orthorhombic Ag5Sn in No. 65, (100) face, 4.2 Å thick layer by WC → N(E) within ~0.2 eV of EF 0.325 states/eV per atom
trigonal Au6GeBi2 in No. 164, (0001) face, 12.3 Å thick layer by HSE12 → work function Φ 4.45 eV
reidite (ZrSiO4), Li substitutional on Zr (Li_Zr), 1 in every 8 substituted by HSE12s → calculated largest eigenvalue gap in the neighborhood of the Fermi level 4.883 eV, calculated occupied-unoccupied gap 0.189 eV, total magnetization of the cell 3 Bohr magnetons, maximum spin magnetic moment on a single atom 0.475 Bohr magnetons; vs lab value: undoped ZrSiO4 (phase not stated): band gap 6.5 eV (approximate)
trigonal SrCu2SnSb2 in No. 164 by r2SCAN+SOC → N(E) within ~0.4 eV of EF 0.179 states/eV per atom
tetragonal HfSb2 in No. 129, Ta substitutional on Hf (Ta_Hf), 1 in every 8 substituted by MS-B86bl → N(E) within ~0.4 eV of EF 0.346 states/eV per atom
cubic NiGaSn in No. 216, neutral Sn self-interstitial (Sn_i), 24-atom supercell by HISS → N(E) within ~0.4 eV of EF 0.251 states/eV per atom
orthorhombic NbTi3O8 in No. 25, neutral vacant Ti site (Va_Ti) (site 2 of 3), 24-atom supercell by rev-vdW-DF2 (remark: doubtful: a missing or small moment may come from starting with too little spin, or none) → N(E) within ~0.4 eV of EF 0.669 states/eV per atom
Ba4Sr4Ca5 in I4/m, (100) surface, 22.2 Å film by vdW-DF2 → work function Φ 2.69 eV
tetragonal Cu2PtNiAl4 in No. 123 by optB88-vdW → calculated E_gap 0.00 eV
triclinic Hf5Ta2C7 in No. 2, neutral Ta-on-Hf antisite defect (Ta_Hf) (site 2 of 3), 28-site supercell, all Δμ = 0 relative to the elemental phases by PET-OMAD-S (machine-learned potential) → E_form 0.57 eV
hexagonal Mn3Ni in No. 194, (10-10) face, 8.5 Å thick layer by MEAM (force field) → E_surf 1.51 J/m^2
hexagonal Ba5Ga2Al3Sn in No. 187, Cd substitutional on Ga (Cd_Ga), Cd doping level: 12.5% by HSE12 (remark: doubtful) → N(E) within ~0.4 eV of EF 0.221 states/eV per atom
tetragonal Y5Cu4Al in No. 123, (110) face, 4.9 Å thick layer by PBEsol → N(E) within ~0.2 eV of EF 1.230 states/eV per atom
monoclinic ordered In0.6Al0.4P in No. 12, (010) face, 3.7 Å thick layer by HSE06 (remark: doubtful: this k-mesh is coarse for a metal) → ionisation energy 5.14 eV
tetragonal Ti5PtZn2 in No. 139, (100) face, 5.7 Å thick layer by HISS (remark: doubtful: it includes the strain energy of another functional's geometry) → E_surf 2.01 J/m^2
Fe5O8, (110) film, about 10 Å thick, with S for the outermost O by HSE06 → maximum spin magnetic moment on a single atom 4.051 Bohr magnetons
tetragonal Ta5AlSi2 in No. 140, neutral H in an interstitial position (H_i), 32-site supercell, all Δμ = 0 relative to the elemental phases by MS-PBEl (remark: doubtful: it includes the strain energy of another functional's geometry) → E_form -0.37 eV
orthorhombic CaCoGa4 in No. 51, (001) face, 13.5 Å thick layer by HSE06 → work function Φ 3.11 eV
cubic Nb4SbSe8 in No. 216 by r²SCAN → N(E) within ~0.4 eV of EF 0.646 states/eV per atom
orthorhombic RuB2, Ga substitutional on Ru (Ga_Ru), 1 in every 8 substituted by r2SCAN+SOC → energy of substitution 3.48 eV
V2CoNi5 in I4/mmm by SevenNet-l3i5 (machine-learned potential) → bulk modulus B0 231 GPa
CuBSe2 in Pna21, Te substituting for Se (site 1 of 2), 1 in 16 by r²SCAN → a-axis length 6.157 angstrom, b lattice parameter 7.428 angstrom, length of lattice vector c 6.027 angstrom, average distance from the impurity site to the 4 nearest atoms 2.368 angstrom, change in average atomic volume 1.598 %
cubic Cs2PbPdCl6 in No. 225, Cu substitutional on Pd (Cu_Pd), 1 in every 4 substituted by PBEsol (remark: doubtful) → N(E) within ~0.4 eV of EF 0.316 states/eV per atom, spin polarization ratio near the Fermi energy -3.29 %
monoclinic Pb2PdCl6 in No. 14, (001) face, 12.1 Å thick layer by r²SCAN → calculated E_gap 1.79 eV